Computed values

Compound & Space group & System & Theory & Result & expt. \\
\hline
Zr4Se3S5 & Cm & - & optB88-vdW & electron effective mass 0.58 m₀ & - \\
rhombohedral HgZn$_5$S$_4$Te$_2$ & R3, #146 & +3% shear strain between [11-20] and [0001] & PET-OMAD-S (machine-learned potential) & strain-induced change in total energy 1.350 meV/atom; shear stress 0.632 GPa & - \\
rock-salt SrO & Fm-3m & +2.4% shear strain between [001] and [110] & HSE06 & theoretical electronic band gap 4.73 eV & unstrained SrO (Fm-3m): band gap = 5.8 eV \\
Ni8Sn & I4/mmm & - & PBEsol & elastic constant C$_{13}$ 172.9 GPa; elastic constant C$_{33}$ 282.8 GPa; elastic constant C$_{44}$ 116.4 GPa; maximum site-projected spin moment 0.372 Bohr magnetons; Poisson's ratio (Voigt–Reuss–Hill average) 0.324; longitudinal sound speed in the polycrystalline material 5.778 km/s & - \\
monoclinic CdC$_2$N$_2$Se$_2$ & C2/c, #15 & - & GLLB-SC & theoretical electronic band gap 3.93 eV & - \\
Y4Ge2N & I4/mmm & - & PET-OMAD-S (machine-learned potential) & elastic constant C$_{44}$ 36.60 GPa; Poisson's ratio (Voigt–Reuss–Hill average) 0.252; longitudinal sound speed in the polycrystalline material 5.241 km/s; polycrystalline shear wave velocity 3.019 km/s; Θ$_D$ (elastic) 355.4 K & - \\
Ta3NbMo2 & P4/mmm & - & HISS+SOC & DOS within ~0.2 eV of E$_F$ 0.746 states/eV per atom & - \\
orthorhombic TaZrCN & Pmm2, #25 & - & PET-OMat-S (machine-learned potential) & B$_0$ 257 GPa & - \\